r2SCAN meta-GGA gives H added to a Zn vacancy near the interface of amorphous Al2O3 on amorphous InGaZn4O7 (2.4 Å into the a-InGaZn4O7 from interface 1) (remark: one site in one model; includes a wider rearrangement of the stack; not checked against measurements) an E_B, positive when bound, relative to interstitial H 6.9 Å deep in amorphous InGaZn4O7, E_F = E_VBM of amorphous InGaZn4O7 of 0.57 eV, a H dissociation energy to interstitial H 6.9 Å into a-InGaZn4O7, E_F at mid-gap of a-InGaZn4O7 of 0.47 eV and a binding energy relative to interstitial H 6.9 Å into amorphous InGaZn4O7, bound positive, Fermi level at the amorphous InGaZn4O7 conduction band edge of 0.47 eV.